[r2SCAN meta-GGA] Ni-site Cu at the Σ11 symmetric tilt grain boundary with (113) boundary plane and [1-10] tilt axis in fluorite NiSi₂, substituting for Ni 1.9 Å from the boundary plane, one solute atom per 0.72 nm² (remark: not checked against measurements): segregation energy relative to a substitutional site in bulk NiSi₂ (negative = favorable segregation) = -0.54 eV
[HSE06 hybrid DFT] TaOsTe₄ (tantalum osmium telluride) (No. 31), r2SCAN structure, axes a < b < c (remark: without dispersion, so weakly bound layers or chains may lie too far apart): Sharvin conductance per unit area through the (001) plane = 0.0362 ×10¹⁵ S/m², Sharvin conductance per unit area through the (100) plane = 0.205 ×10¹⁵ S/m², Sharvin conductance per unit area through the (010) plane = 0.0691 ×10¹⁵ S/m², Sharvin conductance per unit area through the (110) plane = 0.197 ×10¹⁵ S/m², Sharvin conductance per unit area through the (101) plane = 0.198 ×10¹⁵ S/m², Sharvin conductance per unit area through the (011) plane = 0.0601 ×10¹⁵ S/m²
[PBEsol + defect scattering theory] NiAl (Pm-3m), P on Al's site (remark: not checked against measurements): dilute-limit defect resistivity per at.% = 2.74 μΩ cm per at.%
[r2SCAN with semicore states] In-Ga-Zn oxide (amorphous, 2:1:2 metal atomic ratio), O atom (bonded to 1 In, 1 Ga and 2 Zn at 1.84 to 2.34 Å), defect-free, quenched sample 3 (remark: such values missed their lab check; a learned potential made the glass): C_Q(¹⁷O) = 3.92 MHz
[LC-ωPBE-D3(BJ)/SMD//B3LYP-D4 with no outer waters] aqueous conversion of [NbO(OH)(H2O)4]²⁺ (distorted octahedral, singlet) to [Nb(OH)3(H2O)3]²⁺ (octahedral, singlet), balanced by liquid water (remark: not checked against measurements): standard Gibbs free energy change at 25 °C = 7.0 kJ/mol
[r2SCAN meta-GGA] oxygen interstitial in low-density a-InGaZnO₄ with a density of 5.24 g cm⁻³, at a site where it rests at charge 0 as a peroxide ion, with O bonded to Zn at 2.11 Å, In at 2.21 Å, and O bonded to Ga at 1.90 Å, In at 2.25 Å (remark: a learned potential made the glass; not checked against measurements, and a related check on crystals missed; the RPA puts such levels lower in energy; one site in one model): (2-/0) level's depth below the conduction band minimum = 0.85 eV
[optB88-vdW//rev-vdW-DF2] reaction Ru(CH2C(CH)CH2)* → Ru* + CH2C(CH)CH2* on Ru/Si-terminated CsCl-type RuSi(110) (remark: the same calculation in rev-vdW-DF2 missed its lab check): ETS − EIS, with the adsorbed reactant as initial state = 1.47 eV
[transition-state theory on optB88-vdW//r2SCAN+rVV10] bare TiN(100) surface, bis(ethylcyclopentadienyl)ruthenium adsorbed on a full inhibitor layer of hexanethiol (bound by HexSH → C6H13S* + ½ H2; 5.6 per nm²), less one molecule per cell,, 1.78 nm² cell, gas at 10 Pa (remark: not checked against measurements; with estimated vibrations): log10 θeq of the intact molecule at 250 °C, neglecting reactions = -6.6
[transition-state theory on r2SCAN+rVV10] amorphous TiO2 with 4.1 OH per nm², reaction O-H* + TiCl4 → O-TiCl3* + HCl at a full inhibitor layer of butanethiol (bound by BuSH + OH* → C4H9S* + H2O; 2.7 per nm²), 1.46 nm² cell, gas at 10 Pa (remark: not checked against measurements; an unconfirmed saddle; one patch of a glass that a learned potential made; the separated products may be too high; with estimated vibrations): log10(r_net / s⁻¹) per site at 150 °C, competing reactions neglected = 1.8, log10(r_net / s⁻¹) per site at 250 °C, competing reactions neglected = 3.8, log10(r_net / s⁻¹) per site at 350 °C, competing reactions neglected = 4.2
[r2SCAN ΔSCF on r2SCAN+rVV10 geometries] Ru(0001) with 1 ML of H in fcc sites, surface Ru atom (bonded to 3 H and 9 Ru, and to Cl of the adsorbate; 0.1 Å above the adsorbate-free surface's top heavy atom; one of 3 alike) beside adsorbed atomic Cl, coverage 0.99 per nm²: Ru 3d5/2 core-level binding energy (CLBE, Fermi-level reference, aligned to one measured peak) = 279.81 eV, Ru 3d5/2 core-level shift with respect to the substrate line = -0.19 eV, initial-state contribution to the Ru 3d5/2 core-level shift relative to the substrate peak = -0.10 eV, Ru 3d5/2 core-level shift from the substrate line (final-state part only) = -0.09 eV
[r2SCAN meta-GGA] monoclinic HfO2 (P21/c), interstitial Rh, net spin 1 μB at charge 0 and 0 μB at charge -1 (remark: one charge is never the lowest (negative U); one vibration describes it poorly; such barriers missed their lab check, and real ones can be far lower): classical e⁻ capture barrier (CCD curve crossing, q_initial = 0) = 0.02 eV, Marcus electron-capture barrier, q = 0 = 0.00 eV
[r2SCAN-D4//ωB97X-D3(BJ)] electron-impact ion-pair formation from gas-phase HOCO giving CO₂⁺ and H⁻, parent molecule: hydroxyformyl radical (remark: not checked against measurements): thermochemical reaction threshold ΔE(0 K) = 12.87 eV